monolayer-H-terminated 4H-SiC(000-1), one H per surface C atom, after adsorbing 3.1 HCl per nm², 0.98 nm² surface cell by r2SCAN+rVV10 (remark: a rebuilt layer, which a real surface needn't reach; from a provisional projection; on the hexagonally stacked one of this polytype's two terraces) => average H–C ICOHP of added H bonded to 1 C -9.25 eV, mean ICOBI per H–C bond, added H with 1 C neighbors 0.91